Computed values

* amorphous SiO2 with 4.1 OH per nm², S atom (in O2S; bonded to 2 O, and to O of the surface) of reacted SO2 (inserted into a surface Si-O bond), coverage 0.69 per nm²: HSE06 ΔSCF on r²SCAN+rVV10 geometries (remark: not checked against measurements; one small patch, and a learned potential made the glass; the surface is metastable, as it has a lower form; other products may be lower) core-level S 2p3/2 binding-energy shift (relative to S bonded to 2 O in gaseous SO2) -0.58 eV
* amorphous SiBCN network in which 8% of the atoms are hydrogen (simulation cell Si$_{28}$B$_{24}$N$_{54}$C$_8$H$_{10}$), reaction Si-N + H2O → Si-OH + H-N of one molecule with one Si-N bond, one representative bond, d(Si–N) = 1.72 Å, attacked Si bound to 3 N + 1 C, leaving N to 1 B + 2 Si, angles to the bond at N = 108°, 117°: PBE0-D3(BJ) on r²SCAN+rVV10 geometries (remark: not checked against measurements; the glass is a bond-switching model; other bonds change too; this glass's gap and easiest reactions may be those of defects) energy of the molecule beside the bond before it reacts (relative to the free gas and the empty glass) 1.71 eV